Simulation summary

Formula; Space group; Case; Method; Remark; Result
cubic CoSi₂; #225; Mo on the Si site; PBEsol on r²SCAN geometries; not checked against measurements; solution energy (against bulk Mo and bulk Si) 0.90 eV
cubic ZrN; #225; Zn interstitial; optB86b-vdW on r²SCAN geometries; "not checked against measurements; it pushes an atom of N off its site"; solution energy (against bulk Zn) 8.00 eV
tetragonal TiAl; #123; one S atom captured by the Al monovacancy, S with 8 Ti and 4 Al neighbors, incl. vacancy formation, μ_S from H₂S with H₂ released, μ_Al from pure Al; RPBE on rescaled r²SCAN geometries; "not checked against measurements; run without spin, though r2SCAN would give the crystal moments"; "solution energy (without zero-point energy) 0.76 eV; solution energy (with zero-point energy from r2SCAN) 0.65 eV"
an extra Ir atom in amorphous W50Si20N30; -; relaxed from the largest voids, mean over sites; DFT-r2SCAN; "not checked against measurements; a learned potential made the glass"; solution energy (against bulk Ir) 0.38 eV
Ti2N; P42/mnm; Ni on N's site, rich limits set by the pure elements or spontaneous vacancies, ignoring other compounds; optB86b-vdW on r²SCAN geometries; not checked against measurements; "solution energy (Ti-rich, Ni from bulk Ni) 1.91 eV; solution energy (N-rich, Ni from bulk Ni) 6.26 eV"
porous organosilicate glass (SiCOH) with two methyl groups to three Si (modelled as Si27C18O45H54); -; one triplet O2 molecule, at one cell's lowest site, centred 2.89 Å from the nearest atom of the undisturbed glass, closest contact O to H 2.77 Å; r²SCAN+rVV10; "not checked against measurements; the glass is a bond-switching model; the search can miss sites where the gas takes an electron or reacts"; "solution energy (from the free gas, negative if bound) -0.22 eV; zero-point correction to the solution energy 0.02 eV"
amorphous HfO₂ with one added Ir atom; -; net charge +3, Fermi energy at midgap, cell average over ground-state sites; r²SCAN+rVV10 on r²SCAN geometries; "not checked against measurements; a learned potential made the glass; the glass settled further in some cells"; "solution energy (against bulk Ir) 3.79 eV; solution energy (against a free Ir atom) -3.79 eV"
Ti2AlN; P63/mmc; Mo on Al's site; DFT-r2SCAN; not checked against measurements; solution energy (against bulk Mo and bulk Al) 1.29 eV
cubic RuSi; #221; one S atom captured by the Si monovacancy, S coordinated by 8 Ru and 5 Si, vacancy formation energy included, S referenced to S₂ gas and removed Si to elemental Si; RPBE on rescaled r²SCAN geometries; not checked against measurements; "solution energy (without zero-point energy) 2.01 eV; solution energy (with zero-point energy from r2SCAN) 2.03 eV"
cubic NiAl; #221; S interstitial, preferred site, S from H₂S with H₂ evolution; r²SCAN+rVV10 on rescaled r²SCAN geometries; not checked against measurements; "solution energy (without zero-point energy) 4.32 eV; solution energy (with zero-point energy from r2SCAN) 4.25 eV"
an extra Cu atom in phosphosilicate glass with one P to eight Si; -; charge -1, Fermi level at mid-gap, mean over cells' lowest sites; HSE06 on r²SCAN geometries; "not checked against measurements; the glass is a bond-switching model"; solution energy (against a free Cu atom) -0.08 eV
an extra Ga atom in hydrogenated amorphous carbon (a-C:H) with 36% H; -; charge +1, Fermi level at mid-gap, mean over cells' lowest sites; r²SCAN+rVV10 on r²SCAN geometries; "not checked against measurements; the glass is a bond-switching model; the glass settled further in some cells"; "solution energy (against bulk Ga) 2.59 eV; solution energy (against a free Ga atom) -0.45 eV"
tetragonal Ti₂CN; #141; Al on the C site, chemically ordered alloy; RPBE on r²SCAN geometries; not checked against measurements; solution energy (against bulk Al and diamond) 5.99 eV
hexagonal TaN; #187; one He atom captured by the N monovacancy, He next to 2 N and 4 Ta, including the vacancy's formation, He taken from He gas, removed N referred to the pure element; RPBE on rescaled r²SCAN geometries; not checked against measurements; "solution energy (without zero-point energy) 7.92 eV; solution energy (with zero-point energy from r2SCAN) 8.01 eV"
hexagonal ZrB₂; #191; Al on the Zr site; RPBE on r²SCAN geometries; "not checked against measurements; may not be converged with the cell's size"; solution energy (against bulk Al and bulk Zr) 3.42 eV
amorphous TiSi with one added Cu atom; -; atom relaxed after insertion at the largest voids, unweighted mean over sites; DFT-r2SCAN; "not checked against measurements; a learned potential made the glass"; solution energy (against bulk Cu) -0.01 eV
a-SiCN:H with 21 at.% H (modeled as Si₄₆N₃₂C₂₆H₂₈); -; one He atom, min.-energy site, 1 cell, d(center–nearest atom) = 2.23 Å in pristine glass, min. contact d(He···H) = 2.23 Å; PBE0-D3(BJ) on r²SCAN+rVV10 geometries; "not checked against measurements; the glass is a bond-switching model"; solution energy (from the free gas, negative if bound) -0.05 eV
an extra Ni atom in amorphous Al2O3; -; charge +3, Fermi level at mid-gap, mean over cells' lowest sites; r²SCAN+rVV10 on r²SCAN geometries; "not checked against measurements; a learned potential made the glass; charge or spin leaves the guest in some cells; an electronic state is unsure; the glass settled further in some cells"; "solution energy (against bulk Ni) 4.17 eV; solution energy (against a free Ni atom) -0.67 eV"
amorphous Al3O3N; -; one Ar atom, at one cell's lowest site, centred 2.48 Å from the nearest atom of the undisturbed glass, closest contact Ar to O 2.71 Å; r²SCAN+rVV10; "not checked against measurements; a learned potential made the glass"; "solution energy (from the free gas, negative if bound) 0.97 eV; zero-point correction to the solution energy 0.03 eV"
RuAl; Pm-3m; Cl trapped at a vacancy of Al, Cl next to 8 Ru and 6 Al, including the vacancy's formation, Cl taken from HCl with release of H2, removed Al referred to the pure element; RPBE on rescaled r²SCAN geometries; not checked against measurements; "solution energy (without zero-point energy) 5.47 eV; solution energy (with zero-point energy from r2SCAN) 5.45 eV"
sp²-bonded amorphous BN with a single Sn interstitial; -; net charge +1, Fermi energy at midgap, cell average over ground-state sites; DD-PBE0 on r²SCAN geometries; "not checked against measurements; the glass is a bond-switching model; the glass settled further in some cells; charge or spin leaves the guest in some cells; this method may prefer other sites"; solution energy (against a free Sn atom) -2.31 eV
amorphous Ti₄₂C₁₇N₄₁ with one added Ir atom; -; atom relaxed after insertion at the largest voids, unweighted mean over sites; RPBE on r²SCAN geometries; "not checked against measurements; a learned potential made the glass"; solution energy (against bulk Ir) 0.96 eV
hydrogen-free silicon oxycarbide glass with 9 atomic percent carbon (simulated as Si₄₂C₁₀O₆₄); -; one He atom, at one cell's lowest site, centred 2.97 Å from the nearest atom of the undisturbed glass, closest contacts He to O 2.98 Å and He to O 2.98 Å; r²SCAN+rVV10; "not checked against measurements; the glass is a bond-switching model"; "solution energy (from the free gas, negative if bound) -0.04 eV; zero-point correction to the solution energy 0.01 eV"
cubic W; #229; O interstitial, lowest-energy site, O coordinated by 4 W, relative to gas-phase O₂; DFT-r2SCAN; this method missed its lab check on heats of solution; "solution energy (without zero-point energy) 0.88 eV; solution energy (with zero-point energy) 0.94 eV"